N12 predicts that a nanosheet of PbCdBr2I2 (C2/m) (4 layers) has an ionization potential (IP) of 6.18 eV. HSE06 hybrid DFT gives the neutral astatine vacancy (next to 3 K and 3 Rb) in Rb2KAt3 (P-3m1) (24-atom cell) (remark: doubtful: the k-mesh, or the interpolation on it, may be too coarse) a M_tot per cell of 0.500 Bohr magnetons and a largest atomic spin magnetic moment of 0.007 Bohr magnetons.